{"compound": "gaseous GaCl2(OCH2CF3)", "system": "name: dichloro(2,2,2-trifluoroethoxo)gallium", "method": "binary-encounter-Bethe (BEB) theory on Hartree-Fock orbitals with an ωB97M-V threshold", "remark": "not checked against measurements", "total electron-impact ionization cross section at 12 eV [Å²]": 0.0617}
{"compound": "gaseous TiCl4(NH3)", "system": "name: amminetetrachlorotitanium", "method": "binary-encounter-Bethe (BEB) theory on G0W0 levels//ωB97X-D3(BJ)", "remark": "not checked against measurements", "total electron-impact ionization cross section at 12 eV [Å²]": 0.345, "total electron-impact ionization cross section at 15 eV [Å²]": 3.17, "total electron-impact ionization cross section at 20 eV [Å²]": 8.12, "total electron-impact ionization cross section at 30 eV [Å²]": 14.6, "total electron-impact ionization cross section at 50 eV [Å²]": 19.7, "total electron-impact ionization cross section at 70 eV [Å²]": 20.6}
{"compound": "gaseous SbClBr2", "system": "name: dibromochloroantimony", "method": "binary-encounter-Bethe (BEB) theory on G0W0 levels//ωB97X-D3(BJ)", "remark": "not checked against measurements", "total electron-impact ionization cross section at 12 eV [Å²]": 0.765, "total electron-impact ionization cross section at 15 eV [Å²]": 3.58, "total electron-impact ionization cross section at 20 eV [Å²]": 7.87, "total electron-impact ionization cross section at 30 eV [Å²]": 13.0, "total electron-impact ionization cross section at 50 eV [Å²]": 16.3, "total electron-impact ionization cross section at 70 eV [Å²]": 16.3}
{"compound": "gaseous TaCl5(PH3)", "system": "name: pentachloro(phosphine)tantalum", "method": "binary-encounter-Bethe (BEB) theory on G0W0 levels//ωB97X-D3(BJ)", "remark": "not checked against measurements", "total electron-impact ionization cross section at 12 eV [Å²]": 0.599, "total electron-impact ionization cross section at 15 eV [Å²]": 4.07, "total electron-impact ionization cross section at 20 eV [Å²]": 10.9, "total electron-impact ionization cross section at 30 eV [Å²]": 19.6, "total electron-impact ionization cross section at 50 eV [Å²]": 25.9, "total electron-impact ionization cross section at 70 eV [Å²]": 26.8}
{"compound": "gaseous SiOCl(OH)", "system": "name: chloro(hydroxo)oxosilicon", "method": "binary-encounter-Bethe (BEB) theory on G0W0 levels//ωB97X-D3(BJ)", "remark": "not checked against measurements", "total electron-impact ionization cross section at 12 eV [Å²]": 0.0621, "total electron-impact ionization cross section at 15 eV [Å²]": 0.782, "total electron-impact ionization cross section at 20 eV [Å²]": 2.74, "total electron-impact ionization cross section at 30 eV [Å²]": 5.69, "total electron-impact ionization cross section at 50 eV [Å²]": 8.39, "total electron-impact ionization cross section at 70 eV [Å²]": 9.14}
{"compound": "gaseous CrO2Me2", "system": "name: dimethyldioxochromium", "method": "binary-encounter-Bethe (BEB) theory on Hartree-Fock orbitals with an ωB97M-V threshold", "remark": "not checked against measurements; its ionization threshold is unsure", "total electron-impact ionization cross section at 12 eV [Å²]": 0.0613, "total electron-impact ionization cross section at 15 eV [Å²]": 0.620}
{"compound": "gaseous ZnCl2(NMe3)", "system": "name: dichloro(trimethylamine)zinc", "method": "binary-encounter-Bethe (BEB) theory on Hartree-Fock orbitals with an ωB97M-V threshold", "remark": "not checked against measurements", "total electron-impact ionization cross section at 12 eV [Å²]": 0.382, "total electron-impact ionization cross section at 15 eV [Å²]": 2.23}
{"compound": "gaseous AlHCl2", "system": "name: dichlorohydridoaluminium", "method": "binary-encounter-Bethe (BEB) theory on Hartree-Fock orbitals with an ωB97M-V threshold", "remark": "not checked against measurements", "total electron-impact ionization cross section at 12 eV [Å²]": 0.0170, "total electron-impact ionization cross section at 15 eV [Å²]": 0.994}